Within r2SCAN with independent particles and HSE06's gap, where absorption reaches 1 per μm, Ba<sub>3</sub>SeO<sub>6</sub> in R-3, #148 (gap: HSE06, wavelength: 198, thickness: 500) (remark: 0.54 eV above the gap) is found to have a photon energy at which the absorption coefficient reaches 1 μm⁻¹ of 5.21 eV.
orthorhombic lutetium molybdate was studied in r2SCAN with independent particles and HSE06's gap, where absorption reaches 1 per μm (remark: by direct transitions alone, 0.09 eV above the indirect gap), where its photon energy at which the absorption coefficient reaches 1 μm⁻¹ equals 5.57 eV.